First-principles data

compound  case  theory  remark  result
O-site vacancy in the amorphous phase of InGaZnO<sub>4</sub>  168-atom supercell, sample 6  r2SCAN + transition-state theory  a learned potential made the glass; not checked against measurements  log D (base 10, D in cm²/s) at 100 °C with E<sub>F</sub> pinned at the CBM and trapping in the 0 charge state -18.6; log D (base 10, D in cm²/s) at 200 °C with E<sub>F</sub> pinned at the CBM and trapping in the 0 charge state -14.9; log D (base 10, D in cm²/s) at 300 °C with E<sub>F</sub> pinned at the CBM and trapping in the 0 charge state -12.6; log D (base 10, D in cm²/s) at 400 °C with E<sub>F</sub> pinned at the CBM and trapping in the 0 charge state -11.1
oxygen vacancy (V_O) in amorphous indium gallium zinc oxide with In:Ga:Zn = 5:1:6  162-atom supercell, sample 2  r2SCAN + transition-state theory  a learned potential made the glass; not checked against measurements; corrected for the glass's own relaxation  log D (base 10, D in cm²/s) at 300 °C with E<sub>F</sub> pinned at the CBM and trapping in the 0 charge state -12.5; log D (base 10, D in cm²/s) at 400 °C with E<sub>F</sub> pinned at the CBM and trapping in the 0 charge state -10.6
H interstitial in amorphous In-Ga-O (In:Ga = 1:2)  180-atom supercell, sample 5  DD-PBE0 + transition-state theory with r2SCAN prefactors  a learned potential made the glass; the activation energy is too high, to judge by measurements  log₁₀(D / cm² s⁻¹) in charge state +1 at 100 °C -18.8; log₁₀(D / cm² s⁻¹) in charge state +1 at 200 °C -15.0; log₁₀(D / cm² s⁻¹) in charge state +1 at 300 °C -12.5; log₁₀(D / cm² s⁻¹) in charge state +1 at 400 °C -10.7
H interstitial in amorphous Ga-Zn-O (Ga:Zn = 5:1)  174-atom supercell, sample 4  HSE06 + transition-state theory with r2SCAN prefactors  a learned potential made the glass; the activation energy is too high, to judge by measurements  log D (base 10, D in cm²/s) at 100 °C with E<sub>F</sub> pinned at the CBM and trapping in the -1 charge state -22.3; log D (base 10, D in cm²/s) at 200 °C with E<sub>F</sub> pinned at the CBM and trapping in the -1 charge state -17.7; log D (base 10, D in cm²/s) at 300 °C with E<sub>F</sub> pinned at the CBM and trapping in the -1 charge state -14.8; log D (base 10, D in cm²/s) at 400 °C with E<sub>F</sub> pinned at the CBM and trapping in the -1 charge state -12.7
vacant O site in amorphous Ga–Zn oxide (Ga:Zn = 1:2)  156-atom supercell, sample 2  HSE06 + transition-state theory with r2SCAN prefactors  a learned potential made the glass; not checked against measurements; corrected for the glass's own relaxation  log D (base 10, D in cm²/s) at 100 °C with E<sub>F</sub> pinned at the CBM and trapping in the 0 charge state -27.2; log D (base 10, D in cm²/s) at 200 °C with E<sub>F</sub> pinned at the CBM and trapping in the 0 charge state -22.0; log D (base 10, D in cm²/s) at 300 °C with E<sub>F</sub> pinned at the CBM and trapping in the 0 charge state -18.6; log D (base 10, D in cm²/s) at 400 °C with E<sub>F</sub> pinned at the CBM and trapping in the 0 charge state -16.2
vacant O site in amorphous In–Ga oxide (In:Ga = 3:1)  180-atom supercell, sample 4  HISS + transition-state theory with r2SCAN prefactors  a learned potential made the glass; not checked against measurements; the highest saddle's energy is only estimated; corrected for the glass's own relaxation; a lower path may be missing  log₁₀(D / cm² s⁻¹) in charge state +2 at 100 °C -19.1; log₁₀(D / cm² s⁻¹) in charge state +2 at 200 °C -15.3; log₁₀(D / cm² s⁻¹) in charge state +2 at 300 °C -12.9; log₁₀(D / cm² s⁻¹) in charge state +2 at 400 °C -11.1
oxygen vacancy (V_O) in amorphous indium gallium zinc oxide with In:Ga:Zn = 2:1:1  sample-averaged  HSE06 + transition-state theory with r2SCAN prefactors  a learned potential made the glass; not checked against measurements  log D (base 10, D in cm²/s) at 100 °C with E<sub>F</sub> pinned at the CBM and trapping in the 0 charge state -19.1; log D (base 10, D in cm²/s) at 200 °C with E<sub>F</sub> pinned at the CBM and trapping in the 0 charge state -15.4; log D (base 10, D in cm²/s) at 300 °C with E<sub>F</sub> pinned at the CBM and trapping in the 0 charge state -12.9; log D (base 10, D in cm²/s) at 400 °C with E<sub>F</sub> pinned at the CBM and trapping in the 0 charge state -11.3
an O vacancy in amorphous Ga-Zn oxide (Ga:Zn = 2:1)  168-atom sample no. 4  HSE06 (relaxed in HSE06) + transition-state theory with r2SCAN prefactors  a learned potential made the glass; not checked against measurements  log D (base 10, D in cm²/s) at 100 °C with E<sub>F</sub> pinned at the CBM and trapping in the 0 charge state -30.2; log D (base 10, D in cm²/s) at 200 °C with E<sub>F</sub> pinned at the CBM and trapping in the 0 charge state -23.8; log D (base 10, D in cm²/s) at 300 °C with E<sub>F</sub> pinned at the CBM and trapping in the 0 charge state -19.7; log D (base 10, D in cm²/s) at 400 °C with E<sub>F</sub> pinned at the CBM and trapping in the 0 charge state -16.8
oxygen vacancy (V_O) in amorphous indium gallium zinc oxide with In:Ga:Zn = 4:1:1  174-atom supercell, sample 1  r2SCAN + transition-state theory  a learned potential made the glass; not checked against measurements  log₁₀(D / cm² s⁻¹) in charge state +2 at 100 °C -18.1; log₁₀(D / cm² s⁻¹) in charge state +2 at 200 °C -14.6; log₁₀(D / cm² s⁻¹) in charge state +2 at 300 °C -12.4; log₁₀(D / cm² s⁻¹) in charge state +2 at 400 °C -10.7
oxygen vacancy (V_O) in amorphous indium gallium zinc oxide with In:Ga:Zn = 10:1:1  177-atom supercell, sample 2  DD-PBE0 + transition-state theory with r2SCAN prefactors  a learned potential made the glass; not checked against measurements; the highest saddle's energy is only estimated  log₁₀(D / cm² s⁻¹) in charge state +2 at 100 °C -20.0; log₁₀(D / cm² s⁻¹) in charge state +2 at 200 °C -16.1; log₁₀(D / cm² s⁻¹) in charge state +2 at 300 °C -13.6; log₁₀(D / cm² s⁻¹) in charge state +2 at 400 °C -11.9
oxygen vacancy (V_O) in amorphous indium gallium zinc oxide with In:Ga:Zn = 2:3:1  174-atom supercell, sample 4  HSE06 (relaxed in HSE06) + transition-state theory with r2SCAN prefactors  a learned potential made the glass; not checked against measurements; corrected for the glass's own relaxation  log₁₀(D / cm² s⁻¹) in charge state +2 at 100 °C -17.0; log₁₀(D / cm² s⁻¹) in charge state +2 at 200 °C -13.6; log₁₀(D / cm² s⁻¹) in charge state +2 at 300 °C -11.3; log₁₀(D / cm² s⁻¹) in charge state +2 at 400 °C -9.7
interstitial H in amorphous In-Ga-Zn oxide (In:Ga:Zn = 1:4:1)  174-atom sample no. 2  HISS + transition-state theory with r2SCAN prefactors  a learned potential made the glass; the activation energy is too high, to judge by measurements  log₁₀(D / cm² s⁻¹) in charge state +1 at 100 °C -22.3; log₁₀(D / cm² s⁻¹) in charge state +1 at 200 °C -18.0; log₁₀(D / cm² s⁻¹) in charge state +1 at 300 °C -15.2; log₁₀(D / cm² s⁻¹) in charge state +1 at 400 °C -13.2
oxygen vacancy (V_O) in amorphous indium gallium zinc oxide with In:Ga:Zn = 1:1:2  162-atom supercell, sample 8  DD-PBE0 + transition-state theory with r2SCAN prefactors  a learned potential made the glass; not checked against measurements; corrected for the glass's own relaxation  log₁₀(D / cm² s⁻¹) in charge state +2 at 100 °C -16.4; log₁₀(D / cm² s⁻¹) in charge state +2 at 200 °C -13.3; log₁₀(D / cm² s⁻¹) in charge state +2 at 300 °C -11.3; log₁₀(D / cm² s⁻¹) in charge state +2 at 400 °C -10.0
H interstitial in amorphous Ga<sub>2</sub>O<sub>3</sub>  180-atom supercell, sample 7  DD-PBE0 + transition-state theory with r2SCAN prefactors  a learned potential made the glass; the activation energy is too high, to judge by measurements  log D (base 10, D in cm²/s) at 100 °C with E<sub>F</sub> pinned at the CBM and trapping in the -1 charge state -35.9; log D (base 10, D in cm²/s) at 200 °C with E<sub>F</sub> pinned at the CBM and trapping in the -1 charge state -28.6; log D (base 10, D in cm²/s) at 300 °C with E<sub>F</sub> pinned at the CBM and trapping in the -1 charge state -23.8; log D (base 10, D in cm²/s) at 400 °C with E<sub>F</sub> pinned at the CBM and trapping in the -1 charge state -20.3
oxygen vacancy (V_O) in amorphous indium gallium zinc oxide with In:Ga:Zn = 3:1:2  168-atom supercell, sample 6  HSE06 + transition-state theory with r2SCAN prefactors  a learned potential made the glass; not checked against measurements; corrected for the glass's own relaxation; a lower path may be missing  log D (base 10, D in cm²/s) at 200 °C with E<sub>F</sub> pinned at the CBM and trapping in the 0 charge state -16.4
a-In-Ga-Zn-O (In:Ga:Zn = 2:1:3) containing an H_i defect  sample-averaged  DD-PBE0 + transition-state theory with r2SCAN prefactors  a learned potential made the glass; the activation energy is too high, to judge by measurements  log D (base 10, D in cm²/s) at 100 °C with E<sub>F</sub> pinned at the CBM and trapping in the -1 charge state -19.5; log D (base 10, D in cm²/s) at 200 °C with E<sub>F</sub> pinned at the CBM and trapping in the -1 charge state -15.6; log D (base 10, D in cm²/s) at 300 °C with E<sub>F</sub> pinned at the CBM and trapping in the -1 charge state -13.1; log D (base 10, D in cm²/s) at 400 °C with E<sub>F</sub> pinned at the CBM and trapping in the -1 charge state -11.3